First-principles data

We ran DFT (r2SCAN) on SrZr2RuSb in P4/nmm and found that its V/N is 25.0 Å³ per atom.
When VO₂F·H₂O in P1 is calculated with hybrid DFT (HSE06), the computed E_g is 3.84 eV.
When Ag₂Ir₂O₇ in Fd3̄m is calculated with DFT (r2SCAN), the G is 89 GPa and the Young's modulus of elasticity is 229 GPa.
We ran DFT (r2SCAN) on a (0001) slab of NaZnP in P6₃/mmc (remark: may be polar) and found that its specific surface energy is 0.92 J m⁻².
When Hf3NbC4 in P63/mmc is calculated with DFT-PBEsol, the V/N is 11.9 Å³ per atom.
When Fe₂GaV₃O₁₂ in P1̄ is calculated with r²SCAN+U, the max. atomic moment is 3.99 μB, the magnetisation μ_0M is 0.00 T and the E(lowest non-FM order) − E(FM) is -5 meV per magnetic atom.
When Ti₁₃Se₈S₁₈ in P3̄m1 is calculated with r²SCAN+rVV10, the V/N is 20.1 Å³ per atom.
When NbW₂SeS₄Cl in R3m is calculated with r²SCAN+rVV10, the G is 38 GPa and the Young's modulus of elasticity is 93 GPa.
We ran DFT (r2SCAN) on ordered In₀.₅Ga₁.₅GeS in C2 and found that its computed E_g is 0.86 eV.
We ran r²SCAN+rVV10 on CsHf4N5 in P63/mmc and found that its ΔE_f is -1.63 eV per atom.
When ordered Mg₀.₂₅Hg₀.₂₅Cd₀.₅Se in I4̄2m is calculated with r²SCAN+rVV10, the G is 15 GPa and the Young's modulus of elasticity is 40 GPa.
When Cs₂MgCd₂Te₄ in Ibam is calculated with r²SCAN+rVV10, the net magnetic moment μ is 0.00 μB/atom.
When CsTi₁₁Bi₃ in P3̄m1 is calculated with r²SCAN+rVV10, the ΔE_f is -0.17 eV per atom.
We ran DFT (r2SCAN) on RhTi₃Se₆ in P3̄1m and found that its compression modulus is 76 GPa.
We ran DFT (r2SCAN) on Pd₃Al₄Ge in R3m and found that its ΔE_f is -0.65 eV per atom.
When KWO₃ in Pm3̄m is calculated with r²SCAN+U, the ΔE_f is -2.22 eV per atom.